Ga2LaNi (space group Cmmm, No. 65), DFT-r2SCAN optimised structure, a0 < c0 < b0; DFT-r2SCAN; specific Sharvin conductance, (001) plane 0.660 ×10¹⁵ S/m²; specific Sharvin conductance, (100) plane 0.597 ×10¹⁵ S/m²; specific Sharvin conductance, (010) plane 0.235 ×10¹⁵ S/m²; specific Sharvin conductance, (110) plane 0.584 ×10¹⁵ S/m²; specific Sharvin conductance, (101) plane 0.649 ×10¹⁵ S/m²; specific Sharvin conductance, (011) plane 0.645 ×10¹⁵ S/m²
an isolated pair of neutral Ar and Sn atoms, lowest electronic state found, relative to the separate atoms; scalar-relativistic Hartree-Fock (remark: not checked against measurements); interaction energy at a separation of 1.2 Å 74.54 eV; interaction energy at a separation of 1.3 Å 52.12 eV; interaction energy at a separation of 1.4 Å 36.32 eV; interaction energy at a separation of 1.5 Å 25.24 eV; interaction energy at a separation of 1.6 Å 17.55 eV; interaction energy at a separation of 1.8 Å 8.583 eV
amorphous HfO2 with 6.7 OH per nm², tetrakis(dimethylamido)hafnium adsorbed on a full inhibitor layer of butylphosphonic acid (bound by BuPO3H2 + OH* → PC4H10O3* + H2O; 3.3 per nm²), 1.19 nm² cell; transition-state theory on rev-vdW-DF2//r2SCAN+rVV10 (remark: not checked against measurements; one patch of a glass that a learned potential made; with estimated vibrations); 150 °C rate constant for desorption as the intact molecule, as log10(k/s⁻¹) 12.2
gas-phase ion-pair formation e⁻ + MeNO2 → NO2⁻ + CH3⁺ + e⁻, parent molecule: nitromethane; PBE0-D3(BJ)//ωB97X-D3(BJ) (remark: not checked against measurements); thermodynamic threshold energy at 0 K 10.43 eV
tetragonal O3PbTi (space group P4mm, No. 99), ruthenium at the lead position (Ru_Pb); DD-RSH-CAM; emission linewidth at 300 K for electron capture by the +1 charge state 0.69 eV
wurtzite Zn0.67Mg0.33O with Se on 2.08% of the anion sites, stress-free, one quasi-random Zn32Mg16O47Se cell, single domain; DFT-HSE06 (remark: not checked against measurements); piezoelectric tensor element e33 1.33 C/m²; piezoelectric tensor element e31 -0.57 C/m²; piezoelectric tensor element e15 -0.42 C/m²; e31,f -1.24 C/m²
SiHCH2CHCH2* → CH2CHCH2* + SiH* on Ni-terminated δ-Ni2Si(100) (b < a < c); optB88-vdW//rev-vdW-DF2 (remark: the same calculation in rev-vdW-DF2 missed its lab check); ETS − EIS, with the adsorbed reactant as initial state 0.70 eV
Ge(100)-(2×1) with two H per dimer, one on each dimer atom, reaction Ge-H* + SiH2Cl2 → Ge-Cl* + SiH3Cl, 10 Pa gas pressure, 1.28 nm² cell; transition-state theory on HSE06-D3(BJ)//r2SCAN+rVV10 (remark: r2SCAN+rVV10 missed its lab check on sticking probabilities); Arrhenius activation energy of the reaction from the adsorbed state at 250 °C 1.33 eV; log10 of the rate constant from the adsorbed state in s⁻¹ at 250 °C -0.6; log10 of the backward rate constant (s⁻¹) at 250 °C 0.8; log10 of the probability of reaction per gas-surface collision at 250 °C -13.0
amorphous In-Ga-Zn oxide (In:Ga:Zn = 1:1:2), Zn atom (neighbours O at 2.00, 2.07, 2.09 and 2.15 Å; H at 1.66 Å; nearest metal Zn at 2.85 Å; 1.66 Å from the defect) at interstitial H (charge -1; as H on metal; nearest metals Zn at 1.7 Å, Zn at 1.7 Å, Ga at 2.5 Å, Zn at 3.0 Å and Ga at 3.2 Å); DFT-r2SCAN (remark: such values missed their lab check; a learned potential made the glass; usually not the lowest form at this charge); zinc-67 quadrupolar coupling C_Q 25.6 MHz; asymmetry parameter of the nuclear quadrupole interaction 0.35
clean Ru(0001), reaction [C5H14NSi]* + HfCpCl3 → Cl* + [C5H14NSi]Hf(C5H5)Cl2* (HfCpCl3 = trichloro(cyclopentadienyl)hafnium) at a full inhibitor layer of (dimethylamino)trimethylsilane (bound by SiMe3(NMe2) → SiC5H14N* + ½ H2; 1.9 per nm²), 10 Pa gas pressure, 1.57 nm² cell; transition-state theory on rev-vdW-DF2//r2SCAN+rVV10 (remark: not checked against measurements; an unconfirmed saddle; with estimated vibrations); log10 of the rate constant from the adsorbed state in s⁻¹ at 250 °C 0.1
alpha-quartz O2Si (space group P3221, No. 154), hydrogen–carbon complex (H_i–C_Si), most stable configuration of each charge state; DFT-r2SCAN (remark: not checked against measurements); lowest eigenvalue of the elastic dipole tensor in charge state -1, with the Fermi level at the VBM (positive for lattice expansion) -6.7 eV; intermediate principal component of the defect elastic dipole in charge state -1, Fermi energy at the valence-band maximum, positive for a defect that expands the host -1.1 eV; largest principal value of the elastic dipole tensor in charge state -1 with the Fermi level at the VBM (positive for lattice expansion) 7.5 eV
gaseous Ni(NH2)2, name: diamidonickel; ωB97X-D3(BJ); vibrational zero-point energy 1.358 eV; lowest harmonic vibrational frequency 145 cm^-1; highest harmonic vibrational frequency 3673 cm^-1
isolated slab with 4 metal-atom layers built from bulk ferroelectric Pca21 Hf0.5Zr0.5O2 in the (111) orientation, c as the polar axis, Hf and Zr alternating plane by plane, 1 by 2 supercell of area 91 Å² with 1 O²⁻ shifted to its positive face from its negative face; r2SCAN+rVV10 (remark: the same calculation in HSE06 missed its lab check; the k-mesh can miss a band edge); ionisation potential from the bulk valence band maximum at the positively polarised face 7.32 eV; IP (bulk VBM, P⁻ surface) 7.14 eV
amorphous Si3N4 with 4.3 NH2 and 4.3 NH per nm², reaction [C5HF6O2]* + Ru(EtCp)2 → EtCp* + [C5HF6O2]Ru(EtCp) (Ru(EtCp)2 = bis(ethylcyclopentadienyl)ruthenium) at a full inhibitor layer of hexafluoroacetylacetone (enol) (bound by Hhfac + NH2* → C5HO2F6* + NH3; 1.7 per nm²), 1.16 nm² cell; HSE06-D3(BJ)//r2SCAN+rVV10 (remark: not checked against measurements; from a constrained structure, not a true saddle; its edge-sharing tetrahedra may be unusually reactive; one patch of a glass that a learned potential made; the slab has a lower form); transition-state energy relative to the separated reactants 4.89 eV; Ea from the adsorbed state 5.48 eV
TaNF3 on N-terminated ε-TaN(10-11); r2SCAN+rVV10//rev-vdW-DF2 (remark: the same calculation in rev-vdW-DF2 missed its lab check); ΔE_form (ref. Ta(s), HF(g), NH3(g), H2(g)) -7.71 eV
the gas-phase reaction Co(iPr-amd)2 → Co(CH3CH(CH3)NC(CH3)NCHCH3)(iPr-amd) + CH3, iPr-amd: N,N'-diisopropylacetamidinate; r2SCAN+rVV10//PBE0-D3(BJ) (remark: not checked against measurements; a ground state's spin is unsure); reaction enthalpy at 298 K 243.2 kJ/mol
Si(001)-(2×1)-H surface, reaction Sn (second layer) + Si (top layer) → Sn (top layer) + Si (second layer) (direct exchange between the top two layers; the two bonded atoms swap places directly, with no adatom or vacancy to help), A = 2.36 nm² per surface cell; HSE06-D3(BJ)//r2SCAN+rVV10 (remark: not checked against measurements); Ea 3.12 eV; Ea,rev 3.07 eV; overall energy barrier (largest rise from any state to a later one) 3.12 eV
gaseous WCl5(PMe3)⁺, singlet, cation of: pentachloro(trimethylphosphine)tungsten; ωB97X-D3(BJ); vibrational zero-point energy 3.375 eV
AlIr (space group Pm-3m, No. 221), freestanding 0.64-nm-thick (110)-oriented thin film, slab of 3 atomic layers, ordered F adlayer (7.9 atoms/nm²) on the top surface; PBEsol on rescaled r2SCAN geometries (remark: not checked against measurements); fluorine adsorption energy ΔE_ads per adatom (referenced to ½ F2, negative if favorable, without zero-point correction) -3.37 eV
gas-phase reaction SiBr3N(CH3)2 → CH3NCH2 + SiHBr3; transition-state theory on PBE0-D3(BJ) with Lindemann falloff (remark: the same calculation in ωB97M-V missed its lab check on main-group rates); log10(k/s⁻¹) at 300 °C and 100 Pa N2 -14.2
clean Rh(111), S atom (bonded to C, and to Rh of the surface) of intact adsorbed COS, surface coverage 1.01 nm⁻²; RPBE ΔSCF on r2SCAN+rVV10 geometries (remark: not checked against measurements; at best metastable, as a reacted form is lower); S 2p3/2 BE shift (after adding the work function of the surface without adsorbates, reference: S attached to C in COS vapor) -2.17 eV
As substituting for Si at the coincidence interface of tetragonal MoSi2(110) with β-Si3N4(0001), one solute atom per 0.53 nm², matched at 3:1 surface cells, rotated by 29.9°, Si3N4 strained by 3.1% and 2.8%; DFT-r2SCAN (remark: this method missed its lab check; an idealized interface, with no sites tried inside the Si3N4; the fracture surfaces are metastable); Rice-Wang change in work of separation per solute atom, solute on the MoSi2 fracture surface (negative if embrittling) 0.12 eV; change in ideal work of separation per unit area on solute segregation, solute remaining on the MoSi2 surface 0.04 J/m^2
CHCHCHCHCC adsorbed on Mo(111); rev-vdW-DF2; shortest adsorbate-to-substrate C–Mo bond distance 2.12 Å; longest intra-adsorbate C-C bond length 1.45 Å
bare C54-phase TiSi2(001), reaction [C4H7O]* + Hf(NMe2)4 → NMe2* + [C4H7O]Hf(NMe2)3* (Hf(NMe2)4 = tetrakis(dimethylamido)hafnium) at a full inhibitor layer of butanal (bound by butanal → C4H7O* + H*; 3.8 per nm²), A = 1.57 nm² per cell; r2SCAN+rVV10 (remark: not checked against measurements; from a constrained structure, not a true saddle; the slab has a lower form); transition-state energy relative to the separated reactants 0.59 eV; Ea from the adsorbed state 1.58 eV